DFT results

DFT-PBE predicts that YGaAl<sub>2</sub>N<sub>4</sub> (space group #8) (on the lattice of InGaAl2N4) has a theoretical direct band gap of 3.026 eV.

DFT-PBE predicts that La2RuAlO6 (space group P4/mmm) has an average volume per atom of 11.8 Å3/atom.

DFT (r2SCAN) predicts that SnSiO4 (space group I-4) (remark: doubtful) has a m<sub>h</sub>* (harmonic average over directions) of 4.536 m0.

DFT-PBEsol predicts that In<sub>3</sub>GaAs<sub>3</sub>Sb (space group #38) has a bulk modulus K of 53 GPa.

rev-vdW-DF2 predicts that Cd<sub>2</sub>Bi<sub>2</sub>Te<sub>5</sub> (space group #164) (+0.75% uniaxial strain along [1-100]) has an average volume per atom of 33.8 Å3/atom.

DFT (LDA) predicts that GaB<sub>3</sub>N<sub>2</sub>P<sub>2</sub> (space group #44) (-0.8% biaxial strain in the (010) plane) has an average volume per atom of 13.7 Å3/atom.

PBE+U predicts that Li3TlV2O6 (space group Pc) has a lattice constant a of 5.663 Å, a b lattice parameter of 10.07 Å, a length of lattice vector c of 5.404 Å and a lattice parameter β (conventional cell) of 96.80 degrees.

SevenNet-l3i5 (machine-learned potential) predicts that HfTi2SiO8 (space group Pmmm) has a bulk modulus K of 227 GPa.